Simulation summary

Q: What does r2SCAN+U give for a neutral oxygen vacancy (V_O) in double perovskite La₂NiRuO₆ (Wyckoff 4e, x = 0.25, y = 0.7, z = 0.04, oxygen-rich growth conditions)?
A: The Δμ$_{tot}$ is 0.0 μB.

Q: What does r2SCAN+rVV10 with HSE06 band edges give for a substitutional P impurity at the S site in zirconium trisulfide (ZrS$_{3}$) (P2$_{1}$/m, #11) (site 2e at 0.03 0.25 0.83, in the growth that favours it most)?
A: The formation energy at the VBM for charge state +3 is -0.16 eV, the formation energy at the VBM for charge state +2 is 0.04 eV, the formation energy at the VBM for charge state +1 is 0.52 eV, the formation energy at the VBM for charge state 0 is 1.52 eV and the formation energy at the VBM for charge state -1 is 2.79 eV.